First-principles data

crystal	space group	functional	result
AgIn3As2Se2	P-4m2	r²SCAN	bulk modulus 53 GPa
YAgIn₂	I4/mmm	Meep, on r2SCAN	wire-grid extinction ratio at 365 nm 24.1 dB; wire-grid transmittance at 365 nm 67 %
YVFe₁₁(110)	Imm2	r²SCAN	surface energy 2.24 J/m²
Bi₆MoO₁₂	R3̄	r²SCAN	energy of formation -1.48 eV per atom